At the DFT (LDA) level, IrIn2O6 (001) [Pnnm, No. 58] (17.4 Å thin film) shows a density of states within about 0.2 eV of the Fermi level of 0.603 states/eV per atom.

According to DFT-PBEsol, a neutral B interstitial (B_{i}) in Au5Ag [Amm2, No. 38] (supercell of 36 atoms) has a density of states within about 0.4 eV of the Fermi level of 0.285 states/eV per atom.

According to WC, PtAgO2 [P2/m, No. 10] (remark: doubtful: it includes the strain energy of another functional's geometry) has a formation energy of -0.3 eV per atom.

According to DFT-PBEsol, PdAuIn2 [P4/mmm] (remark: without LO-TO splitting) has a highest zone-center phonon frequency of 153 cm⁻¹.

According to DFT-PBEsol, CuRu2PtZn [C2/c] has a density of states within about 0.4 eV of the Fermi level of 1.062 states/eV per atom, a shear modulus (Hill average) of 80.73 GPa, a Young's modulus (Hill average) of 217.3 GPa, a highest zone-centre vibration of the computed cell of 256.1 cm⁻¹, an energy of mixing from Cu3PtZn and Ru3PtZn in the C2/c structure of 115.9 meV/atom and a Poisson's ratio (Hill average) of 0.346.

At the DFT-PBEsol level, a (100) slab of Ru3CoAl4 (roughly 8 Å in thickness, a {110} face of the cubic parent, outermost aluminum substituted with silicon) shows a work function of 4.9 eV.

According to DFT-PBEsol, the (110) surface of Y2ZnIn [Fm-3m] (7.7 Å film) has a surface energy of 1.1 J/m².

At the r²SCAN+rVV10 level, the neutral Br self-interstitial (Br_{i}) in Rb2NaScBr6 [I4/m, No. 87] (relative to the pure elements, supercell of 30 atoms) (remark: doubtful: it includes the strain energy of another functional's geometry) shows a formation energy of 0.9 eV.

At the DFT (LDA) level, TaCrAlC (11-20) [P-6m2, No. 187] (7.4 Å thin film) (remark: doubtful) shows a work function of 3.8 eV.

At the DFT-PBEsol level, a neutral Al-on-Cu antisite (Al_{Cu}) in Pt3AgCu2Al2 [Pmmm, No. 47] (relative to the pure elements, supercell of 32 atoms) shows a formation energy of -0.9 eV.

According to PET-OMat-S (machine-learned potential), Sn substituting for Cd in CdCN2 [R-3m] (1 in 8) has a substitution energy of 0.6 eV.

According to SevenNet-l3i5 (machine-learned potential), NbPd4 [I4/m, No. 87] has a shear modulus (Hill average) of 55.25 GPa, a Young's modulus (Hill average) of 151.8 GPa, an elastic constant C11 of 253.5 GPa, an elastic constant C12 of 155.8 GPa, an elastic constant C13 of 184.4 GPa and an elastic constant C33 of 246.7 GPa.